## Cd5S3Se2 (R3m, #160)
LDA results
volume: 25.6 Å³/atom

## SiGe (P-3m1, #164), (0001) plane strained biaxially by +3%
LAK results
volume: 23.4 Å³/atom

## CaPbZr2O6 (P4/mmm)
SevenNet-l3i5 (machine-learned potential) results
volume: 14.7 Å³/atom

## Ir3NiSi4 (R3, #146)
PET-OMat-S (machine-learned potential) results
bulk modulus: 220 GPa